DFT results

a parallel bilayer of boron phosphide on MoS2 in AbA Ca stacking (stacking listed bottom to top, anions in uppercase, layers strained to a common in-plane lattice constant) was studied in rev-vdW-DF2 (remark: not checked against measurements; sensitive to the choice of valence shells), where its energy relative to AbA Bc stacking equals 40.35 meV per unit cell and its interlayer distance between facing atomic planes equals 3.525 Å.